Formula, Space group, System, Functional, Result
Sr2MnNbO6, I4/m, -, r2SCAN+U, cell volume per atom 12.5 Å^3/atom
BiSbTe2S, "R3m, No. 160", -, r2SCAN with spin–orbit coupling, valence-band spin splitting 68 meV; α (VB spin splitting) 2.1 eV Å; spin splitting of the conduction band 94 meV; conduction-band spin-splitting coefficient α 2.9 eV Å
HfFeC (hafnium iron carbide), "P-62m, No. 189", -, DFT-r2SCAN, Drude plasma frequency 2.59 eV; rms electron group velocity at EF 3.09 ×10⁵ m/s; product of electrical resistivity ρ and carrier mean free path λ 24.4 ×10⁻¹⁶ Ω m²; minimum plasma frequency 1.47 eV; maximum plasma frequency 3.98 eV; electrical resistivity times electron mean free path (ρ·λ) for transport along the best axis 11.4 ×10⁻¹⁶ Ω m²
Li2Pd2Cd2InSn, P-4m2, -, DFT-r2SCAN, imaginary part of the dielectric constant due to interband transitions at 0.5 eV 79; imaginary part of the dielectric constant due to interband transitions at 0.75 eV 27; imaginary part of the dielectric constant due to interband transitions at 1 eV 10; imaginary part of the dielectric constant due to interband transitions at 1.25 eV 7.5; imaginary part of the dielectric constant due to interband transitions at 1.5 eV 6.7; imaginary part of the dielectric constant due to interband transitions at 2 eV 8.0
La5Zn2Sb, I4/mcm, -, DFT-r2SCAN, product of resistivity and electron mean free path along the least favourable axis 38.3 ×10⁻¹⁶ Ω m²; degree of transport spin polarisation -1 %
HfRh2P2 (hafnium rhodium phosphide), "P-3m1, No. 164", -, DFT-r2SCAN, EFG Vzz (Hf) 0.83 ×10²¹ V/m²; asymmetry parameter η of the Hf EFG tensor 0.00; size of the Hf NMR quadrupolar coupling CQ 67.6 MHz; position of the highest-frequency peak in the hafnium NQR spectrum 14.5 MHz; EFG Vzz (Rh) 3.86 ×10²¹ V/m²; asymmetry parameter η of the Rh EFG tensor 0.00
intermetallic Ti3Mo3Ga2, "R32, No. 155", -, DFT-r2SCAN, Curie temp. 30 K; magnetic transition temperature from mean-field theory (MFT) 38 K; paramagnetic Curie–Weiss temperature 38 K; spin-wave bandwidth 167 meV
Ag3PS3, "P21/c, No. 14", -, DFT-r2SCAN, computed Eg^dir 1.74 eV
VCu3Te2Se2, "Cmm2, No. 35", -, DFT-r2SCAN, 11 component of the elastic stiffness tensor in Voigt notation 78.2 GPa; 12 component of the elastic stiffness tensor in Voigt notation 22.1 GPa; 13 component of the elastic stiffness tensor in Voigt notation 21.2 GPa; 22 component of the elastic stiffness tensor in Voigt notation 63.4 GPa; 23 component of the elastic stiffness tensor in Voigt notation 20.0 GPa; 33 component of the elastic stiffness tensor in Voigt notation 67.3 GPa
Ti8IrSn2, Immm, 119Sn Mössbauer spectrum, DFT-r2SCAN, chemical isomer shift of tin relative to SnO2 or CaSnO3 1.49 mm/s; quadrupolar splitting for Sn 0.50 mm/s; EFG Vzz (Sn) -5.64 ×10²¹ V/m²; asymmetry parameter η of the Sn EFG tensor 0.65
Ba2CuSn2F14 (barium copper tin fluoride), "C2/c, No. 15", -, r2SCAN shifted to the HSE06 gap, refractive index in the long-wavelength limit 1.45; high-frequency dielectric constant 2.11; refractive index at a wavelength of 589 nm 1.46; static electronic birefringence 0.017; birefringence at 589 nm 0.018; Abbe value 100
NaCoPO4 (sodium cobalt phosphate), "P21/c, No. 14", -, r2SCAN+U shifted to the HSE06 gap, refractive index in the long-wavelength limit 1.57; high-frequency dielectric constant 2.47; refractive index at a wavelength of 589 nm 1.59; static electronic birefringence 0.001; birefringence at 589 nm 0.002; Abbe value 52
Sn3(PO4)F3, R3, -, DFT-r2SCAN, first-neighbor distance r(P–O) 1.54 Å; first-neighbor distance r(Sn–F) 2.08 Å
spinel mercury chromite, -, -, r2SCAN+U, asymmetry parameter η of the O EFG tensor 0.00; size of the O NMR quadrupolar coupling CQ 1.43 MHz; position of the highest-frequency peak in the oxygen NQR spectrum 0.428 MHz
C12H16N6Zn, "Fddd, No. 70", -, r2SCAN+rVV10, average volume of zinc atoms by Bader partitioning 11.8 Å3; average volume of carbon atoms by Bader partitioning 9.1 Å3; average volume of nitrogen atoms by Bader partitioning 17.6 Å3; average volume of hydrogen atoms by Bader partitioning 5.4 Å3
Li2UPuF8 (lithium uranium plutonium fluoride), "I-4, No. 82", -, r2SCAN+U, U-site μ_spin magnitude (incl. SOC) 2.42 μ_B; Pu-site μ_spin magnitude (incl. SOC) 4.30 μ_B; net spin magnetic moment including spin–orbit interaction 1.95 μB per formula unit